Simulation summary

crystal & symmetry & case & method & typical distance from W to the nearest W [Å] & typical distance from W to the nearest Hf [Å] & typical distance from W to the nearest N [Å] & typical distance from Hf to the nearest Hf [Å] & typical distance from Hf to the nearest N [Å] & typical distance from N to the nearest N [Å] \\
\hline
hafnium nitride & Fm-3m & tungsten atoms randomly occupying hafnium lattice sites, 24% of Hf sites, equivalent to 12.0 per 100 total lattice sites & PBEsol & 2.88 & 2.93 & 2.17 & 3.09 & 2.18 & 3.04 \\